Calculated properties

With r2SCAN+rVV10, we obtain for Pd2Au2MoTe5 (C2/m, monoclinic) a density of 9.74 g/cm3, an energy relative to the most stable decomposition products of 205 meV atom⁻¹, an energy of cohesion of 3.57 eV per atom and a density of states at the Fermi level of 0.44 per eV per atom.
With r2SCAN+rVV10, we obtain for Ni2GaAlS5 (R3m, rhombohedral) a density of 3.83 g/cm3, an energy relative to the most stable decomposition products of 16 meV atom⁻¹ and an energy of cohesion of 4.35 eV per atom.
Calculations on Cr8B (P-4m2, tetragonal) with r2SCAN yield a density of 6.64 g/cm3, an energy relative to the most stable decomposition products of 8 meV atom⁻¹, an energy of cohesion of 3.87 eV per atom and a density of states at the Fermi level of 0.21 per eV per atom.
Calculations on Zn2ZrO4 (Pnnm, orthorhombic) with r2SCAN yield a density of 5.63 g/cm3, an energy relative to the most stable decomposition products of 64 meV atom⁻¹ and an energy of cohesion of 5.33 eV per atom.